- pristine tungsten (110) substrate, surface W atom (bonded to H and 10 W; level with the adsorbate-free surface's top heavy atom; one of 2 alike) beside reacted Ti(NMe2)4 (split into C8H23N4Ti (on W) and H (on W)), adsorbed at an areal density of 0.88/nm²: RPBE ΔSCF on r2SCAN+rVV10 geometries (remark: its lab check passed, but had no case like this; other products may be lower) W 4f7/2 BE (vs. E<sub>F</sub>, one-point calibration to experiment) 31.13 eV, XPS chemical shift of W 4f7/2 from the substrate component -0.26 eV